Calculated properties

## Mg-doped Σ7 (321)[-111] symmetric tilt grain boundary in fcc Cu, one solute per 0.96 nm² of boundary area
DFT-PBEsol results
remark: only its sign in r2SCAN was checked against measurements
Rice-Wang change in the work of separation per solute atom (negative if embrittling) (solute at its most stable site on either fracture surface): -0.27 eV

## RuAl6 [Cmcm]
r²SCAN+rVV10//rev-vdW-DF2 results
remark: has imaginary modes
formation energy: -0.34 eV/atom

## α-quartz silicon dioxide [P3_221], boron at the silicon position, charge -1, C2 symmetry, local vibrational mode: the 2nd highest of 2, in a phonon gap
PBEsol at r²SCAN's lattice results
remark: its lab check passed, but had no case like this; may lie within the host's longitudinal optical band
harmonic wavenumber: 884 cm-1

## vacant O site with 2 of the surrounding O atoms replaced by 2 N near the SiO2/InGaZnO4 interface (both amorphous, model 2), z = 6.6 Å into amorphous InGaZnO4, with z = 0 at interface 1
DFT (r2SCAN) results
remark: one site in one model; one charge is only metastable; the glass itself may hold the carrier; the defect moves or rebonds away from this site; an unsure charge correction; the same calculation in HSE06 missed its lab check
transition level above valence band of amorphous InGaZnO4 (+2/0): 1.83 eV

## SiHI2 on Si-terminated tetragonal WSi2(112)
r²SCAN+rVV10//rev-vdW-DF2 results
remark: the same calculation in rev-vdW-DF2 missed its lab check; some starts fell apart, so it may be short-lived
formation energy (against HI(g), SiH4(g) and H2(g)): -2.84 eV

## pristine Pt(111), reaction Hf(NMe2)4 → Hf(NMe2)3* + NMe2* (Hf(NMe2)4 = tetrakis(dimethylamido)hafnium) at a full inhibitor layer of aniline (bound by aniline → aniline*; 1.8 per nm²), simulation cell cross-section 1.67 nm²
r²SCAN+rVV10 results
remark: an unconfirmed saddle; the inhibitors move aside, over an unknown barrier
Bader charge of the reacting Pt atom at the transition state: 0.15 e
Bader charge of the reacting Hf atom at the transition state: 2.40 e
Bader charge of the reacting N atom at the transition state: -1.03 e

## a-In–Ga–Zn–O with cation ratio In:Ga:Zn = 2:1:2, Zn atom (bonded to 4 O and 1 H; to 4 O without the defect; 1.69 Å from the defect) at an O vacancy holding two H (charge 0; as two H on metals; the missing O was bonded to 2 In, 1 Ga and 1 Zn; nearest metals Zn at 1.9 Å, In at 2.2 Å, Ga at 2.3 Å, In at 2.6 Å and Zn at 3.1 Å)
LAK on r²SCAN geometries results
remark: such values missed their lab check; a learned potential made the glass; includes a lasting rearrangement of the glass
quadrupole coupling C_Q of ⁶⁷Zn: 10.0 MHz

## bare Ru(0001) surface, N atom (in NH2; bonded to 2 H, and to 2 Ru of the surface) of the adsorbed product of the step NH3 → NH2* + H* (NH3 dissociates at a bond to H), adsorbate coverage of 0.99 per nm²
r²SCAN+rVV10 results
remark: the product may have lower forms
bond length N-H: 1.02 Å
shortest bond length N-Ru (to the surface): 2.09 Å
longest bond length N-Ru (to the surface): 2.11 Å
height above the adsorbate-free surface's top heavy atom: 1.7 Å